Calculated properties

## bare monoclinic HfO2(001), surface Hf atom (bonded to 4 O, and to O of the adsorbate; 0.7 Å below the adsorbate-free surface's top heavy atom) beside intact adsorbed AlMe2(OiPr), coverage 0.95 per nm²
PBEsol ΔSCF on r2SCAN+rVV10 geometries results
remark: its lab check passed, but had no case like this; the surface is metastable, as it has a lower form; its calibration, in a metal, may not carry over; at best metastable, as a reacted form is lower; a bond of the surface opens; less sure for a transition metal in a compound
binding energy Eb of the hafnium 4f7/2 level with respect to the vacuum level of the surface without adsorbates (calibrated to one measured line): 21.78 eV